Simulation summary

## TiO2, (100) film, about 14 Å thick
LDA results
ionisation energy: 7.81 eV

## α-cristobalite SiO<sub>2</sub>, (001) face, 6.9 Å film
PBE results
EA: 4.16 eV
observed: SiO2 (amorphous): electron affinity = 0.9 eV (300 K, approximate)

## ordered Si<sub>0.5</sub>Ge<sub>0.25</sub>Sn<sub>0.25</sub> [P-4m2]
HSE06@PBE results
computed maximum gap around the Fermi energy: 0.677 eV
computed energy separation between the highest filled and lowest empty states: 0.677 eV

## SiSe<sub>2</sub> [I-42d], (110) face, 6.0 Å film
PBE results
mean NN distance: 2.206 angstrom
film thickness measured between the outermost atomic centers: 6.571 angstrom
separation of the closest pair of atoms: 2.095 angstrom

## FeTa2O6 [P42/mnm], (100) surface, 7.2 Å film
HSE06 results
ionisation energy: 6.72 eV

## TiNbO<sub>4</sub> [Cmmm], (010) face, 10.1 Å film
r²SCAN results
mean density of states in a window of roughly ±0.2 eV centred on E<sub>F</sub>: 0.574 states/eV per atom

## NiFe [C2/m], (100) face, 4.1 Å film
r²SCAN results
mean density of states in a window of roughly ±0.2 eV centred on E<sub>F</sub>: 0.877 states/eV per atom
spin polarisation near the Fermi level: -65.95 %
largest local magnetic moment (spin contribution): 3.076 μ_B

## GeTiO<sub>3</sub> [R-3], 2D sheet, 1 layer
HSE06 results
ionisation energy: 6.35 eV

## HfZr2S6, neutral Zr vacancy in a sheet, 27-atom cell, from the pure elements
PBEsol results
E<sub>form</sub>: 7.11 eV

## PtPdSi<sub>2</sub> [Pmc2<sub>1</sub>]
MACE-MPA-0 (machine-learned potential) results
incompressibility: 166 GPa

## SnPtSSe<sub>3</sub> [P3m1], Cl on the Se site (site 1 of 3), 1 in 12
optB88-vdW results
remark: doubtful
mean density of states in a window of roughly ±0.4 eV centred on E<sub>F</sub>: 0.224 states/eV per atom

## SnO2, (100) film, about 12 Å thick, with S for the outermost O
HSE06 results
ionisation energy: 6.58 eV

## Mg2Zn3O5 [Cm], Ag substituting for Zn (site 3 of 3), 1 in 9
mBJ results
total spin magnetic moment of the cell: 1 μ_B
largest local magnetic moment (spin contribution): 0.369 μ_B

## ordered Sc<sub>0.5</sub>In<sub>0.25</sub>Al<sub>0.25</sub>N [R-3m]
r²SCAN results
hole effective mass (harmonic mean over directions): 0.652 m_0

## NiAl<sub>2</sub> [P-3m1]
PBEsol results
mean density of states in a window of roughly ±0.4 eV centred on E<sub>F</sub>: 0.440 states/eV per atom

## Co3PdGe4 [C2/m]
MACE-MPA-0 (machine-learned potential) results
G<sub>VRH</sub>: 62.42 GPa
Hill-averaged Young's modulus: 164.6 GPa